First-principles data

Calculations on InB3PSb3 [Pmm2, #25] with PET-OMat-S (machine-learned potential) yield a formation energy of 0.26 eV per atom.

Calculations on HfSnK2Te4 [P2/m, #10] with mBEEF yield a formation energy of -0.89 eV per atom.

With r2SCAN, we obtain for PdY3Ba [Pm-3m, #221] a formation energy of -0.24 eV per atom.

Calculations on SnIn2O5 [Cmcm, #63] with r2SCAN yield a formation energy of -1.80 eV per atom.